Calculations on a sheet of Bi6SeS2Te6 with PBE (remark: doubtful: it includes the strain energy of another functional's geometry) yield a mixing energy relative to isostructural Bi₂SeTe₂ and Bi₂STe₂ sheets of 2.412 meV per atom.

Calculations on a two-dimensional crystal of Bi₆Se₂STe₆ with PBEsol (remark: doubtful: the cell and its end members may not have kept one structure) yield a mixing energy relative to isostructural Bi₂SeTe₂ and Bi₂STe₂ sheets of 2.286 meV per atom.